Calculations on CuPt-ordered In2AsSb (space group R3m) (under +3.6% shear between [1-100] and [11-20]) with GGA-PBE yield a mean distance to the nearest neighbour of 2.723 Å, a shortest distance from Sb to its first shell of neighbours of 2.813 Å and a longest distance from Sb to its first shell of neighbours of 2.872 Å.
Calculations on Ca5ZnO6 (space group P-6m2) (+3% biaxial strain parallel to (0001), zero out-of-plane strain) with r²SCAN yield a mean distance to the nearest neighbour of 2.248 Å, a shortest distance from Zn to its first shell of neighbours of 2.121 Å and a longest distance from Zn to its first shell of neighbours of 2.348 Å.